First-principles data

At the r²SCAN level, a rhombohedral SrGa$_{2}$N$_{2}$(10$\bar{1}$4) slab (R$\bar{3}$m) shows a surface energy of 0.57 J/m².

At the r²SCAN level, a tetragonal Li$_{2}$MgGa(101) slab (P4/nmm) shows a work function of 3.09 eV.

According to r²SCAN, Sc2Tc3Ni (R-3m) has a formation energy of -0.35 eV per atom.

According to r²SCAN, orthorhombic CaMg$_{5}$Ta$_{2}$O$_{2}$N$_{6}$ (Imm2) has a static dielectric constant of 88.5.

According to r²SCAN, cubic CsI (Fm$\bar{3}$m) has a density of 3.65 g/cm³ and a cohesive energy of 2.74 eV/atom. Experiment gives CsI (Pm-3m) a density of 4.51 g/cm³ (298 K, unactivated) and a cohesive energy of 124.7 kcal/mol, or 2.704 eV per atom.

At the r²SCAN level, monoclinic TlPuO$_{4}$ (P2$_{1}$/c) shows a shear modulus of 22 GPa and a Young's modulus of 57 GPa.

According to HSE06, Ca2Mg2(CN2)N2 (P63/mmc) has a magnetic moment of 0.00 μB per atom.

At the r2SCAN+rVV10 level, hexagonal BaCu (P6$_{3}$/mmc) shows a formation energy of -0.02 eV per atom.